First-principles data

At the PBEsol ΔSCF on r2SCAN+rVV10 geometries level, an N atom (in a molecule with no bond to the surface; bonded to H and 2 C; accepting an H bond from O, donating an H bond to O) of intact adsorbed HNEtMe on α-cristobalite SiO2(101) surface with 4.9 single silanol groups per nm² (adsorbate coverage of 0.61 per nm²) (remark: its lab check passed, but had no case like this; at best metastable, as a reacted form is lower) shows a core-level N 1s binding energy (from the vacuum level of the adsorbate-free surface, calibrated to one measured line) of 405.50 eV.
At the r2SCAN ΔSCF on r2SCAN+rVV10 geometries level, an N atom (bonded to H and 2 Si, and to Hf of the surface) of intact adsorbed SiMe3(NHSiMe3) on F/a-HfO2 at 6.7 F atoms nm⁻² (adsorbate coverage of 0.84 per nm²) (remark: its lab check passed, but had no case like this; one small patch, and a learned potential made the glass; the surface is metastable, as it has a lower form) shows a core-level N 1s binding energy (from the vacuum level of the adsorbate-free surface, calibrated to one measured line) of 404.03 eV.
According to r2SCAN ΔSCF on r2SCAN+rVV10 geometries, a surface N atom (bonded to 3 Si; 2.0 Å below the adsorbate-free surface's top heavy atom; one of 2 alike) beside reacted SiCl4 (split into Cl2Si (on N) and 2 × Cl (on Si)) on bare (10-10) β-Si3N4 (adsorbate coverage of 0.76 per nm²) (remark: its lab check passed, but had no case like this; other products may be lower) has a core-level N 1s binding energy (from the vacuum level of the adsorbate-free surface, calibrated to one measured line) of 403.41 eV, a core-level N 1s binding-energy shift (relative to the substrate's own line) of -0.10 eV, an initial-state part of the N 1s shift (relative to the substrate's own line) of 0.07 eV and a final-state (screening) part of the N 1s shift (relative to the substrate's own line) of -0.17 eV.
At the r2SCAN ΔSCF on r2SCAN+rVV10 geometries level, a surface N atom (bonded to 2 H and Al, and to Zn of the adsorbate; donating an H bond to N; level with the adsorbate-free surface's top heavy atom) beside the adsorbed product of the step N-H* + ZnEt2 → N-ZnEt* + C2H6 on AlN(10-10) with one NH2 on each surface Al atom and one H on each surface N atom (adsorbate coverage of 1.08 per nm²) (remark: its lab check passed, but had no case like this; the product may have lower forms) shows a core-level N 1s binding energy (from the vacuum level of the adsorbate-free surface, calibrated to one measured line) of 402.52 eV, a core-level N 1s binding-energy shift (relative to the substrate's own line) of 1.65 eV, an initial-state part of the N 1s shift (relative to the substrate's own line) of 0.79 eV and a final-state (screening) part of the N 1s shift (relative to the substrate's own line) of 0.86 eV.